## amorphous In-Ga-Zn-O (In:Ga:Zn = 10:1:1), In atom (bonded to 5 O at 2.07 to 2.28 Å) (the higher in coupling of 2 such), undefected host, quenched structure no. 1
LAK on r²SCAN geometries results
remark: such values missed their lab check, which had only other elements; a learned potential made the glass
indium-115 quadrupolar coupling C_Q: 223 MHz

## one aluminum atom incorporated on the nickel sublattice of NiSi at 4.0 Å below the Ni/Si-terminated (111) face, indices refer to a cell with b < a < c
rev-vdW-DF2 results
remark: this method missed its lab check on pure metals
reaction energy for substituting Al for Ni, consuming solid Al and forming ferromagnetic solid Ni: 1.89 eV

## Hf$_{0.5}$Zr$_{0.5}$O$_{2}$ (Pca2₁) doped with Te at 12.5% of the cation sublattice, no applied stress, one SQS realization with cell contents Hf$_{14}$Zr$_{14}$Te$_{4}$O$_{64}$
r²SCAN results
remark: not checked against measurements
ε$_{∞}$ (mean): 5.13

## 4H-SiC in P63mc, Re on Si's site, on the 2b site with 4 C neighbours at a mean 1.89 Å
G₀W₀@r²SCAN + r²SCAN relaxation energies results
remark: spin-orbit coupling matters here, and is left out; less sure for a partly filled d or f shell; the host's gap may be too narrow; not converged with the cell's size; not checked against measurements
transition level ε(−/0) measured from the VBM: 2.85 eV